Q: What does LDA give for a neutral O vacancy (site 1 of 5) in magnesium zinc oxide (MgZn4O5) (space group Cm) (30-atom supercell, elemental reference states) (remark: doubtful: it includes the strain energy of another functional's geometry)?
A: The ΔEf is 4.57 eV.

Task: estimate the PBEsol result for the (11-20) surface of Zr2InC MAX phase (space group P63/mmc) (8.3 Å film).
Answer: mean distance to the closest neighbouring atom 2.407 Å, geometric slab thickness excluding atomic radii 6.533 Å and minimum interatomic distance 2.149 Å

Q: What does PBEsol give for substitutional Si on the P site (site 2 of 2) in In3P2As (space group P3m1) (on 1 of 8 sublattice sites) (remark: doubtful)?
A: The total magnetization of the cell is 0.136 μ_B and the maximum atom-resolved spin moment is 0.016 μ_B.

Task: estimate the PBE result for Ag2GeO3 (100) (space group Pmmn) (6.1 Å slab).
Answer: ionisation energy 5.32 eV

Q: What does PBE give for the (11-20) surface of BaSi2 (space group P6/mmm) (10.2 Å film) (remark: doubtful: it includes the strain energy of another functional's geometry)?
A: The surface energy γ is 0.25 J/m2.

Q: What does PET-OMat-S (machine-learned potential) give for a (001) slab of cobalt chromium silicide (CoCrSi2) (space group P21) (9.0 Å slab)?
A: The surface energy γ is 2.11 J/m2.

Task: estimate the r²SCAN result for Al3PAs2 (11-20) (space group P3m1) (9.9 Å slab).
Answer: electron affinity (EA) 4.59 eV

Q: What does PBEsol give for a (0001) slab of WSn2 intermetallic (space group P6222) (10.0 Å slab)?
A: The electron work function is 4.13 eV.

Q: What does PBE give for Zn substituting for Al in GaAlP2 (space group P-4m2) (1 in 8)?
A: The ΔE_sub is 1.41 eV.

Q: What does r²SCAN give for B1 LiF (110) (4.3 Å slab)?
A: The ionisation energy is 7.24 eV.
In experiments on LiF (Fm-3m), the ionisation energy is 12.3 eV (approximate; called work function, vacuum level to valence band top).

Q: What does PBEsol give for a (001) slab of palladium telluride (PdTe2) (space group Pa-3) (6.6 Å slab)?
A: The mean distance to the closest neighbouring atom is 2.679 Å, the geometric slab thickness excluding atomic radii is 5.074 Å and the minimum interatomic distance is 2.677 Å.

Task: estimate the PBE result for a sheet of Bi2Te2Se.
Answer: a-axis length 4.343 Å, mean distance to the closest neighbouring atom 3.040 Å, height difference Δz between the highest and lowest atoms 7.427 Å and average distance from Te to its 3 nearest neighbors 3.167 Å